Computed values

According to DFT (PBEsol), Y2WCo2 [Immm] has a formation energy of -0.1 eV/atom.